Calculated properties

Q: What does PET-OMat-S (machine-learned potential) give for trigonal Nb$_3$ZrBi$_2$P$_2$ [P3m1]?
A: The atomic volume is 21 Å³ per atom.

Q: What does ωB97X give for tetragonal EuCuSF [P4/nmm]?
A: The largest local spin magnetic moment μ$_{spin}$ is 6.730 μ_B.

Task: estimate the r2SCAN+D3(BJ) result for trigonal Hf$_4$S$_5$Te$_3$ [P3m1].
Answer: mass density 6.862 g/cm³, mean nearest-neighbor separation 2.648 angstrom, unit-cell edge length a 3.730 angstrom, c 25.25 angstrom and average distance from the Hf site to its 6 nearest neighbors 2.663 angstrom

Q: What does LAK give for CuAu-ordered CuInS2 [P-4m2]?
A: The absorption edge at α = 10 μm⁻¹ is 2.049 eV, the 589 nm reflectivity is 23.51 %, the refractive index n (λ = 589 nm) is 2.772, the k at 589 nm is 0.517, the refractive index n (λ = 193 nm) is 2.244 and the k at 193 nm is 1.676.
In experiments on CuInS2 (chalcopyrite, I-42d), the refractive index is 2.6.

Task: estimate the vdW-DF-cx result for monoclinic ZrTiSe$_4$ [P2/m] (biaxially strained by -2% in the (001) plane).
Answer: DOS within ~0.2 eV of E$_F$ 0.217 states/eV per atom

Task: estimate the r²SCAN result for MgZn3Se2Te2 [Cmm2].
Answer: conduction-band effective mass 0.15 mₑ

Task: estimate the GGA-PBEsol result for tetragonal AgPbSeF [P4/nmm].
Answer: atomic volume 20 Å³ per atom

Task: estimate the optPBE-vdW result for rhombohedral HgP$_2$ [R3m].
Answer: K$_0$ 25 GPa

Q: What does PET-OMat-S (machine-learned potential) give for RbVS2O8 [C2/m]?
A: The frequency of the lowest Γ-point optical mode (negative values denote imaginary frequencies) is 56.70 1/cm.

Q: What does r2SCAN+rVV10 give for rhombohedral Sc$_2$SeTe$_2$ [R3m] (biaxially strained by +1.2% in the (0001) plane)?
A: The strain perpendicular to the (0001) plane is -0.715 %.

Q: What does r²SCAN give for rhombohedral Pb$_2$GeSi [R3m] (with the lattice vectors of Sn$_2$GeSi)?
A: The mean nearest-neighbor separation is 2.570 angstrom and the average distance from the Pb site to its 4 nearest neighbors is 2.731 angstrom.

Q: What does HSE give for orthorhombic In$_4$GaP$_3$As$_2$ [Imm2]?
A: The calculated E$_g$ is 1.0 eV.

Task: estimate the r²SCAN result for rhombohedral Cd$_5$Zn$_2$Se$_7$ [R3m] (biaxially strained by +1% in the (0001) plane).
Answer: conduction-band effective mass 0.10 mₑ

Q: What does GGA-PBEsol give for orthorhombic Ti$_4$Ru$_2$Fe$_4$Ir$_2$Zn$_3$Ga [Fmm2] (at a pressure of 4 GPa)?
A: The atomic volume is 13 Å³ per atom.

Task: estimate the AM05 result for rhombohedral Ta$_2$W$_3$Mo$_2$ [R$\bar{3}$m] (biaxially strained by +2% in the (0001) plane).
Answer: DOS within ~0.2 eV of E$_F$ 0.417 states/eV per atom

Q: What does rMS-RPBEl give for tetragonal Sc$_3$TiPd$_4$ [I4/mmm] (biaxially strained by +2% in the (001) plane)?
A: The DOS within ~0.2 eV of E$_F$ is 0.847 states/eV per atom.